Computed values

harmonic transition-state theory on optB88-vdW//rev-vdW-DF2 predicts that the surface reaction CH3C(CH3)CH3_ads → CH3C(CH2)CH3_ads + H_ads on HfN(100), Hf/N termination (remark: the same calculation in rev-vdW-DF2 missed its lab check on barriers) has a log10 k_f(200 °C) in s⁻¹ of 0.1, a log10 k_f(300 °C) in s⁻¹ of 2.4, a log10 k_f(400 °C) in s⁻¹ of 4.1 and a log₁₀(k_−1/s⁻¹), reverse step, per site with θ = 1 for each reacting adsorbate, T = 300 °C of 2.3.
r2SCAN predicts that an Ag_In center in tetragonal ordered In0.5Al0.5P (space group No. 115) has a nearest-neighbor Ag-P distance (charge state 0) of 2.49 Å, an off-centre displacement of the Ag atom at charge 0 of 0.01 Å, a nearest-neighbor Ag-P distance (charge state -1) of 2.48 Å, an off-centre displacement of the Ag atom at charge -1 of 0.02 Å, a nearest-neighbor Ag-P distance (charge state -2) of 2.48 Å and an off-centre displacement of the Ag atom at charge -2 of 0.01 Å.
LDA gives a rutile cell of 16 TiO2 formula units with substitution of 1 In for Ti and 1 F for O (lowest arrangement found, stress-free, space group Cm, the ideal rutile cell's axes a ≤ b) (remark: not checked against measurements) a cell length a of 4.574 Å, a b of 4.574 Å, a c of 2.941 Å, a V_cell/Z of 30.77 Å3 and a maximum lattice angle deviation from 90° of 0.3 °.
r²SCAN+rVV10 predicts that MoF6 adsorbed on bare InP(110) (coverage 0.68 per nm², intact) has a q_ads (Bader, net) of -0.67 e and a vacuum level shift upon adsorption of 0.44 eV.
rev-vdW-DF2 on r²SCAN+rVV10 geometries predicts that one Ne atom in amorphous phase of Al3O3N (at one cell's bottleneck, in a ring of 6 Al, 3 N and 3 O atoms, centred 1.12 Å from the nearest atom of the undisturbed glass, closest contact Ne to Al 2.12 Å) (remark: not checked against measurements; a learned potential made the glass; bonds of the glass change; the top is approximate, as no saddle converged) has a permeation barrier (highest point on the lowest-barrier path through the glass, relative to the free gas) of 3.65 eV and a percolation barrier for diffusion through the glass, measured from the deepest site of 2.88 eV.
rev-vdW-DF2 predicts that adsorbed SiF3CH3 on ZrSi2(021) (axes c < a < b) with Si termination has a ΔZPE_ads of 0.01 eV, a total net Bader charge summed over the adsorbate atoms of -0.07 e, a change in work function due to adsorption of one adsorbate per 0.92 nm² of -0.01 eV and a highest unscaled harmonic adsorbate frequency ω_max of 3037 1/cm.
r2SCAN predicts that an O atom (neighbours Ga at 1.82 Å (which has 4 O), Zn at 1.92 Å (4 O), In at 2.10 Å (4 O); 2.59 Å from the defect) at an O vacancy with one H 2.1 Å away (charge -1; as H on metal; the missing O was bonded to 2 In, 1 Ga and 1 Zn; the metals nearest to the vacant site are In at 1.3 Å, In at 2.1 Å, Ga at 2.3 Å, Zn at 2.7 Å and Ga at 3.4 Å) in amorphous phase of InGaZnO4 (3 K/ps quench) (remark: not checked against measurements; a learned potential made the glass; metals trap two of the electrons, and in HSE06 such forms are almost never as stable as charge +1; without the cell's charged background, about 0.2 eV higher per unit of positive charge; with the core hole its sign may differ) has a ΔE_B(O 1s, initial state) with respect to the pristine-film O average of -0.30 eV and an initial-state O 1s core-level binding energy shift relative to the same atom in the defect-free structure of -0.61 eV.
rev-vdW-DF2 with spin-orbit coupling gives a 6-layer WSe2 with stacking sequence AbA-BcB-AbA-BcB-CaC-AbA (sites lettered from the bottom, anions in capitals) (remark: not checked against measurements) a calculated E_gap of 0.83 eV.